{"compound": "SrAuZn2Sn", "space_group": "I4mm, no. 107", "system": "Ge_Sn, 11.1% Ge-doped", "method": "r²SCAN", "cell parameter a [Å]": 4.468, "c-axis length [Å]": 11.23, "doped-site bond distance d_avg, averaged over the 5 nearest neighbours [Å]": 2.574, "volume change per atom [%]": -1.057}
{"compound": "CdHgSSe(11-20) slab", "space_group": "P3m1, no. 156", "system": "slab thickness = 6.4 Å", "method": "GGA-PBEsol", "calculated band gap [eV]": 1.49}
{"compound": "CaCuO2", "space_group": "P4/mmm, no. 123", "system": "Bi_Ca, site fraction 1/8", "method": "GGA-PBEsol", "average DOS within approximately ±0.4 eV of the Fermi level [states/eV per atom]": 0.164}
{"compound": "LuAu3(100) slab", "space_group": "Pmmn, no. 59", "system": "slab thickness = 9.8 Å", "method": "GGA-PBEsol", "remark": "doubtful", "average DOS within approximately ±0.2 eV of the Fermi level [states/eV per atom]": 0.390}
{"compound": "BaUSi2O8", "space_group": "Cmcm, no. 63", "system": "H_i^0, cell size N_atoms = 24", "method": "MS1", "M_tot per cell [Bohr magnetons]": 1}
{"compound": "VNiGa(11-20) slab", "space_group": "P63/mmc, no. 194", "system": "slab thickness = 8.2 Å", "method": "r²SCAN", "average DOS within approximately ±0.2 eV of the Fermi level [states/eV per atom]": 0.746}
{"compound": "Ga5Al3N6P2", "space_group": "Cm", "system": "Sn substituting for P (next to 3 Al and 1 Ga), 1 in 4", "method": "HISS", "average DOS within approximately ±0.4 eV of the Fermi level [states/eV per atom]": 0.024}
{"compound": "Mg3Hf3Zr(0001) slab", "space_group": "P63/m, no. 176", "system": "slab thickness = 7.4 Å", "method": "HSE", "calculated band gap [eV]": 0.00}
{"compound": "scheelite-type BaMoO4", "system": "Sb_Mo, site fraction 1/8", "method": "AM05", "remark": "doubtful: it includes the strain energy of another functional's geometry", "substitution energy E_sub [eV]": 5.94}
{"compound": "WPt2(010) slab", "space_group": "Immm, no. 71", "system": "slab thickness = 7.9 Å", "method": "DFT-LDA", "remark": "doubtful: it includes the strain energy of another functional's geometry", "specific surface energy [J m-2]": 3.42}
{"compound": "Co7Pt", "space_group": "Fm-3m, no. 225", "method": "GGA-PBEsol", "elastic-constant Debye temperature TD [K]": 468.3}
{"compound": "Sr2MgAu4Ge3", "space_group": "C222", "system": "In substituting for Ge (4-fold site), 1 in 9", "method": "r²SCAN", "average DOS within approximately ±0.4 eV of the Fermi level [states/eV per atom]": 0.414}
{"compound": "AgAlSe2(11-20) slab", "space_group": "P3m1, no. 156", "system": "slab thickness = 5.6 Å", "method": "optB88-vdW", "remark": "doubtful: it includes the strain energy of another functional's geometry", "specific surface energy [J m-2]": 0.54}
{"compound": "MnTi3C2As2", "space_group": "P3m1, no. 156", "system": "N_C (next to 3 Mn and 3 Ti), site fraction 1/8", "method": "PET-OMat-S (machine-learned potential)", "substitution energy E_sub [eV]": -1.09}
{"compound": "BaCoSi", "space_group": "P4/nmm, no. 129", "method": "GGA-PBEsol", "cell parameter a [Å]": 3.894, "c-axis length [Å]": 9.812}
{"compound": "MnGa6", "space_group": "Cmcm, no. 63", "method": "r²SCAN", "cell parameter a [Å]": 7.488, "b [Å]": 6.497, "c-axis length [Å]": 8.875}
{"compound": "Ag3Cu4(100) slab", "space_group": "I4/mmm, no. 139", "system": "slab thickness = 7.1 Å", "method": "GGA-PBEsol", "calculated band gap [eV]": 0.00}
{"compound": "VMnNi14", "space_group": "P4/mmm, no. 123", "system": "Mn_Ni^0 (site 2 of 5), 32-atom simulation cell, with respect to the elemental phases", "method": "r2SCAN+rVV10", "remark": "doubtful: it includes the strain energy of another functional's geometry", "formation energy [eV]": -0.84}
{"compound": "CoAl4", "space_group": "I4/mmm", "system": "Ga substituting for Al (12-fold site), 1 in 36", "method": "GGA-PBEsol", "substitution energy E_sub [eV]": 0.01}
{"compound": "Cs2MnCl4", "space_group": "C2/m, no. 12", "method": "HSE", "calculated largest eigenvalue gap in the neighborhood of the Fermi level [eV]": 5.360, "calculated HOMO-LUMO gap [eV]": 5.360, "highest spin magnetic moment among all atomic sites [Bohr magnetons]": 4.542, "experimental value": "Cs2MnCl4 (α (low-temperature, K2NiF4 type), I4/mmm): ordered moment = 4.9 μB (for Mn, 4.2 K, neutron diffraction)"}
{"compound": "InCuHfSe3", "space_group": "Cmcm", "system": "Pb substituting for In, 1 in 6", "method": "DSH", "remark": "doubtful", "calculated largest eigenvalue gap in the neighborhood of the Fermi level [eV]": 0.751, "M_tot per cell [Bohr magnetons]": 1}
{"compound": "famatinite-type Cu3SbSe4", "system": "Hf_Sb, site fraction 1/4", "method": "AM05", "remark": "doubtful: it includes the strain energy of another functional's geometry", "substitution energy E_sub [eV]": -2.50}
{"compound": "Rb4HfTe4", "space_group": "I-42m", "system": "(110) surface, 15.7 Å film", "method": "r²SCAN", "E_vac − E_CBM [eV]": 1.71}
{"compound": "BaInGa2Ge", "space_group": "C2, no. 5", "method": "GGA-PBEsol", "volume per atom [Å^3/atom]": 23.9}
{"compound": "La13Zn2", "space_group": "P-1, no. 2", "system": "V_La^0 (site 1 of 7), cell size N_atoms = 30", "method": "r2SCAN+D4", "average DOS within approximately ±0.4 eV of the Fermi level [states/eV per atom]": 1.317}
{"compound": "ScZr4", "space_group": "C2/m, no. 12", "method": "HSEsol", "average DOS within approximately ±0.4 eV of the Fermi level [states/eV per atom]": 1.155}
{"compound": "Cd3Zn4S3Te4", "space_group": "R3m, no. 160", "system": "Bi_S (site 2 of 3), site fraction 1/9", "method": "GGA-PBEsol", "remark": "doubtful: it relaxed to a cell whose proportions differ from the given one's by over 8%", "substitution energy E_sub [eV]": 2.48}
{"compound": "Hf3TaSe8", "space_group": "P-3m1, no. 164", "system": "V_Hf^0 (site 2 of 2), 36-atom simulation cell, with respect to the elemental phases", "method": "HSE06+D3(BJ)", "remark": "doubtful: it includes the strain energy of another functional's geometry", "formation energy [eV]": 9.19}
{"compound": "Cs2KMoBr3Cl3", "space_group": "Fmm2, no. 42", "method": "DFT-LDA", "remark": "doubtful: it includes the strain energy of another functional's geometry", "E_f [eV per atom]": -1.60}
{"compound": "NbMo3Al4", "space_group": "I4mm", "method": "r2SCAN+SOC", "average DOS within approximately ±0.4 eV of the Fermi level [states/eV per atom]": 0.607, "excess enthalpy over a mechanical mixture of P4/nmm MoAl and P4/nmm NbAl [meV atom⁻¹]": 11.09}
{"compound": "NaAsS2(100) slab", "space_group": "C2/c, no. 15", "system": "slab thickness = 13.2 Å", "method": "DFT-LDA", "E_vac − E_CBM [eV]": 3.87}
{"compound": "ordered Ta0.5Nb0.5W3(100) slab", "space_group": "Imm2, no. 44", "system": "slab thickness = 7.9 Å", "method": "r²SCAN", "calculated band gap [eV]": 0.00}